Calculated properties

amorphous indium gallium zinc oxide with an atomic ratio of In:Ga:Zn = 2:2:1, Ga atom (bonded to 4 O at 1.83 to 1.92 Å), defect-free, quenched sample 8
functional: r²SCAN with semicore states
remark: such values missed their lab check; a learned potential made the glass
⁷¹Ga C_Q: -16.0 MHz

OH/H-terminated Si(100)-(2×1) (one of each per dimer, all OH on the same side of the dimer row), C atom (in CO; bonded to O, and to 2 Si of the surface) of reacted CO (inserted into a surface Si-Si bond), coverage 0.85 per nm²
functional: r²SCAN on r²SCAN+rVV10 geometries
remark: other products may be lower
Q_Bader of C (ground state): -0.22 e

gaseous RuH(CO), name: carbonylhydridoruthenium
functional: ωB97X-D3(BJ)
harmonic wavenumber of normal mode 1 of 6 in order of increasing frequency: 368 1/cm
harmonic wavenumber of normal mode 2 of 6 in order of increasing frequency: 418 1/cm
harmonic wavenumber of normal mode 3 of 6 in order of increasing frequency: 569 1/cm
harmonic wavenumber of normal mode 4 of 6 in order of increasing frequency: 807 1/cm
harmonic wavenumber of normal mode 5 of 6 in order of increasing frequency: 2062 1/cm
harmonic wavenumber of normal mode 6 of 6 in order of increasing frequency: 2145 1/cm

the gas-phase dissociative ionization e⁻ + WCp(NO) → W(NO)⁺ + Cp + 2 e⁻
functional: PBE0-D3(BJ)//ωB97X-D3(BJ)
remark: not checked against measurements; a ground state's spin is unsure
thermochemical threshold Eth(0 K): 12.25 eV

reaction Co(acac)3(g) + AlI3(g) + 15/2 H2(g) → CoAl(s) + 6 CO(g) + 3/2 I2(g) + 9 CH4(g), acac: acetylacetonate
functional: RPBE//rev-vdW-DF2
remark: this method missed its lab check, putting depositions too far uphill
reaction energy without zero-point or thermal corrections: -1.16 eV
reaction free energy at 200 °C with each gas at 1 bar: -6.49 eV
reaction free energy at 300 °C with each gas at 1 bar: -7.67 eV
reaction free energy at 400 °C with each gas at 1 bar: -8.80 eV

diamond-cubic Ge (Fd-3m), S on Ge's site, neutral, 1e20 defects/cm³, 300 K, relaxation-time approximation
functional: PBEsol (partly with r²SCAN force constants) + T-matrix and Boltzmann transport
remark: the same calculation in r2SCAN missed its lab check; rough, as its electronic state depends on the k-points; the host's gap nearly or wholly closes in this functional; the force constants are rough
phonon frequency at 50% cumulative lattice thermal conductivity: 0.99 THz
cutoff phonon mean free path for 50% accumulation of κ_lat: 530 nm

the reaction OSiO* → SiO* + O* on Ir(211)
functional: rev-vdW-DF2
remark: not checked against measurements
reaction energy with each species adsorbed separately: -0.17 eV

single Ga atom on suspended single-layer 1T-HfSe2 with one V_Se in the top face
functional: RPBE on r²SCAN+rVV10 geometries
remark: not checked against measurements; assumes that the spin changes freely
Eb(top→bottom) through the sheet, referenced to the landing site: 2.09 eV
penetration barrier from below, relative to the landing site: 2.01 eV

cubic diamond (C), substitutional La dopant (La_{C}), charge -1
functional: HSE06
remark: from a small supercell, whose images affect the defect strongly
diagonal element of the isotropic on-site force-constant matrix of La: 35.1 eV/Å²

clean β-Si3N4(0001) surface, surface N atom (bonded to N and 2 Si; 1.9 Å below the adsorbate-free surface's top heavy atom) beside adsorbed atomic O, coverage 0.67 per nm²
functional: HSE06 ΔSCF on r²SCAN+rVV10 geometries
remark: its lab check passed, but had no case like this; the surface is metastable, as it has a lower form; a bond of the surface opens
N 1s XPS binding energy referred to the vacuum level of the surface before adsorption and calibrated to a single measured peak: 403.60 eV
ΔEB(N 1s) relative to the substrate line: 0.94 eV

HfO2 (polar orthorhombic, Pca2_1) with Al on 6.25% of cation sites and O-site vacancies of which 1.56% of O sites are compensating and 1.56% uncompensated, stress-free, one quasi-random Hf30Al2O62 cell, uniform polarization reversal through the tetragonal structure
functional: r2SCAN
remark: the same calculation in r2SCAN+rVV10 missed its lab check; the tetragonal structure is distorted; real films switch at far lower fields
forward-switching intrinsic Ec, from the steepest gradient of the energy–polarization path: 16.1 MV/cm
theoretical intrinsic coercivity from the steepest slope of the polarization-reversal path, backward: 5.8 MV/cm

hydroxylated monoclinic HfO2(-111), with 2.3 terminal OH and 2.3 bridging OH per nm², reaction O-H* + AlEt3 → O-AlEt2* + C2H6 (first ligand exchange), 1.31 nm² cell
functional: ωB97M-V//r²SCAN+rVV10
remark: r2SCAN+rVV10 missed its lab check on barriers; other bonds change too
transition-state energy relative to the adsorbed state: 0.61 eV
transition state energy with respect to the isolated reactants: -1.56 eV
barrier for the back reaction of the adsorbed products: 1.11 eV

dissociative ionization of gas-phase CH2I2 by electron impact to give CHI2⁺ + H + 2e⁻
functional: ωB97M-V//ωB97X-D3(BJ)
thermochemical threshold Eth(0 K): 11.92 eV

freestanding anatase (I41/amd) TiO2 (101) slab with 4 cation layers, 2×1 cell, with 2 × (O replaced by NH) on each face per 39 Å² cell
functional: one-shot HSE06 on r²SCAN+rVV10 orbitals and geometries
remark: not checked against measurements; sensitive to the arrangement of H; the k-mesh can miss a band edge
average ionization potential of the two surfaces: 6.75 eV

WO3 (P21/c, No. 14), Si interstitial defect (Si_{i}), with the pure elements as reservoirs
functional: r²SCAN with HSE06 band edges
remark: a lower state may be missing; not checked against measurements
formation energy with the Fermi level at midgap: -6.61 eV
stable charge state q at midgap EF: 4 e

bimolecular gas-phase exchange SiHCl3 + AlI3 → SiHCl2I + AlClI2
functional: transition-state theory with Eckart tunneling on ωB97M-V//ωB97X-D3(BJ)
remark: not checked against measurements
log10 of the high-pressure-limit rate constant (cm³ molecule⁻¹ s⁻¹) at 100 °C: -23.4
log10 of the high-pressure-limit rate constant (cm³ molecule⁻¹ s⁻¹) at 200 °C: -21.7
log10 of the high-pressure-limit rate constant (cm³ molecule⁻¹ s⁻¹) at 300 °C: -20.6
log10 of the high-pressure-limit rate constant (cm³ molecule⁻¹ s⁻¹) at 400 °C: -19.7

bare monoclinic ZrO2(-111), reaction Hf(NMe2)4 → Hf(NMe2)3* + NMe2* (dissociative adsorption), 1.33 nm² cell
functional: r²SCAN+rVV10
remark: this method missed its lab check on barriers; a higher saddle may lie on the way
transition-state energy relative to the adsorbed state: 0.84 eV
transition state energy with respect to the isolated reactants: -2.89 eV
reverse reaction barrier: 0.34 eV

H at an interstitial site in amorphous In-Ga oxide (In:Ga = 1:5 at. ratio), mean over samples
functional: HISS + transition-state theory with r²SCAN prefactors
remark: a learned potential made the glass; the activation energy is too high, to judge by measurements
activation energy of the defect's diffusivity at charge +1, 100 to 400 °C: 1.46 eV

amorphous Ga-Zn oxide (Ga:Zn = 5:1), O atom (bonded to 3 Ga and 1 Zn; 2.49 Å from the defect) at an O vacancy holding one H (charge -1; as H on metal; the missing O was bonded to 3 Ga; nearest metals Ga at 1.6 Å, Ga at 1.8 Å, Ga at 2.1 Å, Ga at 3.4 Å and Ga at 3.4 Å)
functional: r2SCAN
remark: such values missed their lab check; a learned potential made the glass; metals trap two of the electrons, and in HSE06 such forms are almost never as stable as charge +1
¹⁷O quadrupolar coupling constant C_Q: 3.32 MHz
η (EFG): 0.64

pristine Co(0001), MoCl5 adsorbed, 0.84 nm² cell
functional: r²SCAN+rVV10
remark: the adsorbed molecule has a nearly broken bond
adsorption energy of the intact molecule, negative when bound: -4.72 eV

Co(cyclo[CCHCHCHCH])* dissociation on Si-terminated CoSi2(111) (forming Co* + cyclo[CCHCHCHCH]*)
functional: harmonic transition-state theory on optB88-vdW//rev-vdW-DF2
remark: the same calculation in rev-vdW-DF2 missed its lab check on barriers; no saddle was found on the path
log10 kf(200 °C) in s⁻¹: 4.9
log10 kf(300 °C) in s⁻¹: 6.6
log10 kf(400 °C) in s⁻¹: 7.8
log10(k_rev/s⁻¹) at 300 °C, per site at unit coverages: 9.4

COOH coadsorbed with EtCp on Ru(0001) (EtCp preadsorbed at 1.9 nm⁻²), 1.59 nm² cell
functional: rev-vdW-DF2
remark: this method missed its lab check on clean surfaces; the clean surface's cell may differ in width
adsorption energy relative to that on the clean surface (positive = destabilized): 0.01 eV

gas-phase dissociative ionization e⁻ + SiMe(OMe) → SiMe + OCH3⁺ (rearranged) + 2 e⁻
functional: B2GP-PLYP-D3(BJ)//ωB97X-D3(BJ)
remark: not checked against measurements
thermochemical threshold Eth(0 K): 11.89 eV

clean (100) facet of the cubic polymorph of TaN (distorted structure), surface Ta atom (bonded to H and 5 N; 0.5 Å below the adsorbate-free surface's top heavy atom; one of 3 alike) beside reacted trisilylamine (split into SiH2 (on N and Ta), 3 × H (on Ta) and H4NSi2 (on N and Ta)), coverage 0.65 per nm²
functional: PBEsol ΔSCF on r²SCAN+rVV10 geometries
remark: its lab check passed, but had no case like this; the thin slab distorts; the surface is metastable, as it has a lower form; the slab is probably too thin, so it may be 0.4 eV off; its calibration, in a metal, may not carry over; other products may be lower
Ta 4f7/2 core-level binding energy (CLBE, Fermi-level reference, aligned to one measured peak): 23.44 eV

interstitial H in a stack of monoclinic HfO2(010) sandwiched between W(110) electrodes, 3.8 Å inside the electrode from interface 1, 9.4×10¹³ per cm²
functional: r2SCAN
remark: one site in one model
minimum bond length at the H atom (H–W bond): 1.85 Å
atoms-in-molecules (AIM) net charge on the hydrogen atom: -0.58 e

one W atom on free-standing monolayer InSe with one Se vacancy in the upper face
functional: HSE06+rVV10 on r²SCAN+rVV10 geometries
remark: not checked against measurements; may not be converged; a trap on the path costs more to leave; from below, a trap on the path costs more to leave; the highest hop lies on one face, not in the crossing; assumes that the spin changes freely; leaving the opening costs more
Eb(top→bottom) through the sheet, referenced to the landing site: 1.69 eV
penetration barrier from below, relative to the landing site: 0.77 eV

the (102)[010] symmetric tilt grain boundary in θ-CuAl2
functional: LAK + Landauer transport
remark: the same calculation in r2SCAN missed its lab check on pure metals' clean boundaries; may include another fault beside the boundary
area-specific resistance: 0.848 fΩ m²
mean electron reflection probability: 46.3 %
area-normalized Landauer conductance: 0.5460 ×10¹⁵ S/m²

amorphous InGaZnO4 of low density (4.75 g/cm³), O atom (bonded to 2 In and 1 Ga; 2.69 Å from the defect) at interstitial H (charge -1; as H on metal; nearest metals Zn at 1.7 Å, In at 2.2 Å, In at 2.2 Å, Ga at 2.9 Å and In at 3.3 Å)
functional: r2SCAN
remark: such values missed their lab check; a learned potential made the glass; usually not the lowest form at this charge; includes a lasting rearrangement of the glass
¹⁷O quadrupolar coupling constant C_Q: 5.57 MHz
η (EFG): 0.15

gas-phase dissociation InMe(OH)2⁻ → InMe(OH) + OH⁻
functional: ωB97M-V//ωB97X-D3(BJ)
remark: not checked against measurements
dissociation energy at 0 K: 2.80 eV

a parallel bilayer of MoS2 sliding from AbA BcB to AbA CaC stacking, under a vertical pressure of 1 GPa, sites lettered from the bottom, anions in capitals
functional: rev-vdW-DF2
remark: the same calculation in r2SCAN+rVV10 missed its lab check; sensitive to the choice of valence shells
shear domain wall width (Frenkel-Kontorova model): 3.26 nm

reaction MoH2Cp2* → MoH2(cyclo[CCHCHCHCH])(Cp)* + H* on Mo(110) precovered with 1.7 (Cp) per nm², 1.75 nm² cell
functional: harmonic transition-state theory on RPBE//rev-vdW-DF2
remark: may be too fast, as any rise to the separated fragments isn't counted
log10 kf(200 °C) in s⁻¹: 3.8
log10 kf(300 °C) in s⁻¹: 5.4
log10 kf(400 °C) in s⁻¹: 6.5
decadic logarithm of the reactive sticking coefficient at 300 °C in the absence of blocking by the layer: -0.3

α-cristobalite SiO2(101) with 4.9 F per nm², ligand transfer F* + AlCl3 → Cl* + AlFCl2, which hands Cl to a top Si atom (originally bonded to 3 O and 1 F), 1.63 nm² cell
functional: r²SCAN+rVV10
remark: this method missed its lab check on barriers; a higher saddle may lie on the way
ΔE‡ relative to the adsorbed state: 0.89 eV
TS energy relative to separated reactants: 0.18 eV
ETS − E_products(ads): 0.70 eV
effective barrier including desorption, defined as the largest rise from any state to a later state: 1.02 eV